| formula | functional | remark | result |
|---|---|---|---|
| vertical ZrSSe/molybdenum disulfide heterostructure of monolayers | r2SCAN+rVV10 with HSE06 band edges | - | ΔEc (ZrSSe relative to MoS₂) -0.805 eV |
| PtS2 on MoTe2 | r2SCAN+rVV10 with HSE06 band edges | - | ΔEc (PtS₂ relative to MoTe₂) -0.412 eV |
| vertical PtSTe/Mo₀.₂₅W₀.₇₅S₂ heterostructure of monolayers | r2SCAN+rVV10 with HSE06 band edges | - | ΔEc (PtSTe relative to Mo₀.₂₅W₀.₇₅S₂) 0.106 eV |
| vertical bismuth oxyiodide/tellurium dioxide heterostructure of monolayers | r2SCAN+rVV10 with HSE06 band edges | - | ΔEc (BiOI relative to TeO₂) -1.84 eV |
| vertical BiClTe/platinum diselenide heterostructure of monolayers | r2SCAN+rVV10 with HSE06 band edges | - | ΔEc (BiClTe relative to PtSe₂) -0.371 eV |
| vertical PtTeSe/palladium disulfide heterostructure of monolayers | r2SCAN+rVV10 with HSE06 band edges | - | ΔEc (PtTeSe relative to PdS₂) -0.446 eV |
| vertical PtSSe/WSSe heterostructure of monolayers | r2SCAN+rVV10 with HSE06 band edges | - | ΔEc (PtSSe relative to WSSe) -0.535 eV |
| Bi2Se3 on GeH | r2SCAN+rVV10 with HSE06 band edges | unreliable, as it has next to no gap | ΔEc (Bi₂Se₃ relative to GeH) -2.25 eV |
| vertical tin disulfide/In2Se3-tet heterostructure of monolayers | r2SCAN+rVV10 with HSE06 band edges | - | ΔEc (SnS₂ relative to In₂Se₃-tet) -0.906 eV |
| WSe2 on ZrS2 | r2SCAN+rVV10 with HSE06 band edges | - | ΔEc (WSe₂ relative to ZrS₂) 1.43 eV |
| vertical tellurium dioxide/titanium nitride bromide heterostructure of monolayers | r2SCAN+rVV10 with HSE06 band edges | - | ΔEc (TeO₂ relative to TiNBr) 2.40 eV |
| vertical WSSe/antimonene heterostructure of monolayers | r2SCAN+rVV10 with HSE06 band edges | - | ΔEc (WSSe relative to antimonene) 0.0756 eV |
| vertical zirconium disulfide/WSTe heterostructure of monolayers | r2SCAN+rVV10 with HSE06 band edges | unreliable, as it has next to no gap | ΔEc (ZrS₂ relative to WSTe) -1.44 eV |
| vertical MoTeSe/ZrSSe heterostructure of monolayers | r2SCAN+rVV10 with HSE06 band edges | - | ΔEc (MoTeSe relative to ZrSSe) 0.720 eV |
| vertical PtSTe/tungsten diselenide heterostructure of monolayers | r2SCAN+rVV10 with HSE06 band edges | - | ΔEc (PtSTe relative to WSe₂) -0.240 eV |
| vertical platinum disulfide/Mo₀.₇₅W₀.₂₅S₂ heterostructure of monolayers | r2SCAN+rVV10 with HSE06 band edges | - | ΔEc (PtS₂ relative to Mo₀.₇₅W₀.₂₅S₂) -0.186 eV |